Calculated properties

PBE gives ZrTi2MoN4 (space group R3m) (3 GPa) a change in cell volume of -1.054 %.